Simulation summary

Calculations on Ni₂CoTe₂ (nickel cobalt telluride) (Ibam, no. 72) with r2SCAN meta-GGA yield a 3d orbital population per Ni atom (occupied states) of 8.9, a barycentre of the filled part of the Ni 3d band referenced to the Fermi energy of -1.74 eV, a 3d orbital population per Co atom (occupied states) of 8.0, a barycentre of the filled part of the Co 3d band referenced to the Fermi energy of -1.83 eV, a 5s orbital population per Te atom (occupied states) of 1.8 and a barycentre of the filled part of the Te 5s band referenced to the Fermi energy of -12.68 eV. Calculations on Er₃Ni₆Si₂ (erbium nickel silicide) (Im3̄m, no. 229) with r2SCAN meta-GGA yield an electronic DOS at the Fermi energy of 0.25 per eV per atom. With r2SCAN meta-GGA, we obtain for intermetallic Ga₄Al₃ (C2/m, no. 12) an electronic DOS at the Fermi energy of 0.34 per eV per atom. With r2SCAN meta-GGA, we obtain for intermetallic LaMgGa (Pnma, no. 62) an unscreened Drude plasma energy of 1.65 eV, a smallest principal Drude plasma energy ħω_p of 1.43 eV, an energy of the lowest plasmon mode of 12.12 eV, a −ε_1/ε_2 at 633 nm of 0.01, a solar absorptance α_s (opaque) of 41 % and a daylight transmittance of a 10 nm film of 21 %. With r²SCAN+rVV10, we obtain for Ba₆Sn₂NS (Fm3̄m, no. 225) a ΔH_f of -1.05 eV/atom. With r2SCAN meta-GGA, we obtain for Fr₂AmO₃ (francium americium oxide) (Cmc2₁, no. 36) an energy separation between the spin-up and spin-down valence band maxima of 1.22 eV and an energy separation between the spin-up and spin-down conduction band minima of 1.61 eV. With r2SCAN meta-GGA, we obtain for Cr₄GeSiC₂ (P6̄m2, no. 187) a ΔH_f of -0.06 eV/atom. Calculations on Mn₅O₈ (manganese oxide) (C2/m, no. 12) with r²SCAN+U yield an energy separation between the spin-up and spin-down valence band maxima of 0.14 eV and an energy separation between the spin-up and spin-down conduction band minima of 0.65 eV. Calculations on C₈H₆AgNO₂ (P2₁/c, no. 14) with r²SCAN+rVV10 shifted to the HSE06 gap yield a refractive index extrapolated to infinite wavelength of 1.91, a clamped-ion dielectric permittivity ε(∞) of 3.65, a n at 589 nm of 1.99, a zero-frequency electronic birefringence Δn(0) of 0.512, an optical birefringence at 589 nm of 0.609 and a reciprocal dispersive power of 16. Calculations on Ba₂FeO₄ (barium iron oxide) (Pnma, no. 62) with r²SCAN+U yield a m_h* (∥ b) of 22 m0, a hole effective mass along the a axis of 38 m0 and a hole effective mass along c of 46 m0. With r2SCAN meta-GGA, we obtain for Y₂TaNbGe₂ (yttrium tantalum niobium germanide) (P4̄m2, no. 115) a logarithmic volume derivative of the magnetic moment of -0.18 and an inverse volume compressibility of 109 GPa. Calculations on Gd(SO₃)F (P2₁/m, no. 11) with r²SCAN shifted to the HSE06 gap yield an energy at which direct absorption first reaches 1 per micrometre of 6.37 eV, a calculated absorption edge offset above E_g of 0.11 eV, an energy at which direct absorption first reaches 10 per micrometre of 7.90 eV, an α_direct at λ = 589 nm of 0.00 per μm and a limiting efficiency of a 0.5-micrometre-thick solar cell based on the direct absorption spectrum of 0.0 %. With r2SCAN meta-GGA, we obtain for Zr2AlSi (Pmmn) an electronic DOS at the Fermi energy of 0.48 per eV per atom. With r2SCAN meta-GGA, we obtain for intermetallic MgPtIn (P6̄2m, no. 189) an average Bader charge of Mg of 1.61 e, an average Bader charge of Pt of -1.90 e and an average Bader charge of In of 0.30 e. Calculations on BaNi₅P₂ (barium nickel phosphide) (Immm, no. 71) with r2SCAN meta-GGA yield a mean imaginary dielectric constant ε₂ due to interband transitions at wavelengths of 800 to 2500 nm of 26. Calculations on CsPt4O8 (R-3m) with r2SCAN meta-GGA yield a 5p orbital population per Cs atom (occupied states) of 6.0, a barycentre of the filled part of the Cs 5p band referenced to the Fermi energy of -9.28 eV, a 5d orbital population per Pt atom (occupied states) of 7.8, a barycentre of the filled part of the Pt 5d band referenced to the Fermi energy of -5.23 eV, a 2p orbital population per O atom (occupied states) of 4.8 and a barycentre of the filled part of the O 2p band referenced to the Fermi energy of -5.98 eV. With r2SCAN meta-GGA, we obtain for MgScNb₂N₄ (magnesium scandium niobium nitride) (P2/m, no. 10) an interband contribution to ε_2 at 0.5 eV of 21, an interband contribution to ε_2 at 0.75 eV of 10, an interband contribution to ε_2 at 1 eV of 5.2, an interband contribution to ε_2 at 1.25 eV of 2.9, an interband contribution to ε_2 at 1.5 eV of 1.9 and an interband contribution to ε_2 at 2 eV of 2.1. With r2SCAN meta-GGA, we obtain for CaAgSn3 (Cm) a worst-axis ρ_0λ of 92.5 ×10⁻¹⁶ Ω m². Calculations on La2NiPt3Ge4 (P-4m2) with r2SCAN meta-GGA yield an abs(C_Q) for Ni of 2.17 MHz and a Ni NQR frequency ν_NQR (highest line) of 1.08 MHz. Calculations on intermetallic IrZn₃ (P6₃/mmc, no. 194) with r2SCAN meta-GGA yield an average Bader charge of Ir of -1.05 e and an average Bader charge of Zn of 0.35 e. Calculations on intermetallic PtAgAu₂ (Cmmm, no. 65) with r2SCAN meta-GGA yield an interband contribution to ε_2 at 3 eV of 9.6 and an interband contribution to ε_2 at 5 eV of 5.5. With r2SCAN meta-GGA, we obtain for intermetallic Sr₂Mg₃Ga₂ (C2/m, no. 12) an elastic tensor component C46 of -4.5 GPa. With r²SCAN+rVV10, we obtain for Cs2Te (Pnma) an energy separation between the two highest valence bands of 0.00 eV. With r2SCAN meta-GGA, we obtain for VFe14Co (Cmmm) an average Bader charge of V of 0.84 e, an average Bader charge of Fe of -0.04 e and an average Bader charge of Co of -0.32 e.